Relaxed structures from a DFT study of the etch step (*Ge)2GeCl2 + HF(g) → (*Ge)GeCl2F + *GeH (HF breaking the Ge-Ge back bond; once the site has reacted with 1 Cl2) on Ge(100)-(2×1), with one Cl on each dimer atom

They can include metastable forms, forms that only their symmetry keeps from distorting, and reference structures, such as a clean host or a free molecule. Many lattices were held, and may come from another functional. Learned potentials proposed many of the starting structures, and made any amorphous part.

A slab (10 Cl, 1 F, 56 Ge and 17 H atoms), relaxed in r2SCAN+rVV10 with the first 32 atoms held:
84
Lattice="11.3135 0 0 0 11.3135 0 0 0 27.5" pbc="T T F"
H 3.676 0.848 6.005
H 9.331 0.846 6
H 4.809 1.98 6.005
H 10.467 1.982 6
H 0.846 3.674 6
H 6.505 3.676 6.005
H 1.982 4.81 6
H 7.637 4.809 6.005
H 3.674 6.503 6
H 9.333 6.505 6.005
H 4.81 7.639 6
H 10.465 7.637 6.005
H 0.848 9.333 6.005
H 6.503 9.331 6
H 1.98 10.465 6.005
H 7.639 10.467 6
Ge 2.828 0 6.937
Ge 8.485 0 6.937
Ge 0 2.828 6.937
Ge 5.657 2.828 6.937
Ge 2.828 5.657 6.937
Ge 8.485 5.657 6.937
Ge 0 8.485 6.937
Ge 5.657 8.485 6.937
Ge 1.414 1.414 8.351
Ge 7.071 1.414 8.351
Ge 4.243 4.243 8.351
Ge 9.899 4.243 8.351
Ge 1.414 7.071 8.351
Ge 7.071 7.071 8.351
Ge 4.243 9.899 8.351
Ge 9.899 9.899 8.351
Ge 8.476 8.495 9.743
Ge 5.661 0.014 9.782
Ge 11.303 0.009 9.764
Ge 8.504 2.804 9.766
Ge 2.817 2.853 9.766
Ge 0.027 5.634 9.759
Ge 5.617 5.681 9.761
Ge 2.845 8.455 9.772
Ge 7.071 4.264 11.088
Ge 9.933 7.09 11.091
Ge 1.422 9.895 11.12
Ge 9.912 1.411 11.246
Ge 4.249 1.48 11.173
Ge 1.413 4.227 11.25
Ge 7.06 9.87 11.196
Ge 4.205 7.031 11.276
Ge 8.494 5.68 12.427
Ge 2.814 0.027 12.497
Ge 0.023 8.468 12.523
Ge 5.715 2.911 12.581
Ge 5.643 8.478 12.649
Ge 8.499 11.253 12.631
Ge 0.014 2.82 12.724
Ge 2.777 5.614 12.774
Ge 7.018 1.362 13.944
Ge 7.162 7.055 13.916
Ge 9.835 4.349 13.96
Ge 9.958 9.84 14.026
Ge 4.175 9.929 13.961
Ge 1.427 1.3 14.097
Ge 1.317 7.095 14.134
Ge 4.206 4.096 14.165
H 6.477 5.965 14.755
F 4.373 7.214 15.126
Ge 5.185 0.416 15.248
Ge 8.412 2.849 15.239
Ge 10.661 6.199 15.33
Ge 8.943 8.008 15.252
Ge 2.346 9.004 15.272
Ge 0.526 10.695 15.336
Ge 3.351 2.117 15.357
Ge 4.477 5.69 16.045
Cl 9.803 1.764 16.476
Cl 7.108 3.768 16.7
Cl 2.47 5.504 16.819
Cl 5.87 11.257 17.233
Cl 8.397 8.575 17.255
Cl 2.973 8.845 17.33
Cl 10.683 5.59 17.405
Cl 2.956 2.268 17.473
Cl 0.205 10.784 17.475
Cl 5.614 6.333 17.723
